Computed values

With PBEsol ΔSCF on r2SCAN+rVV10 geometries, we obtain for a C atom (bonded to 3 H and Pt; one of 2 alike) of intact adsorbed Pt(MeCp)Me3 on bare (110)-oriented tungsten surface (adsorbate coverage of 0.88 per nm²) (remark: its lab check passed, but had no case like this; partly dissociated, with a bond stretched by over 18%; at best metastable, as a reacted form is lower) a BE(C 1s) relative to the Fermi edge with single-line experimental calibration of 283.22 eV.
With PW6B95-D3(BJ)//ωB97X-D3(BJ), we obtain for the gas-phase oxidative addition IrCp + HI → IrHCpI (remark: the same calculation in ωB97M-V missed its lab check on transition metals' reaction enthalpies; strong spin-orbit coupling is left out) a reaction enthalpy ΔHr (298 K) of -376.6 kJ/mol.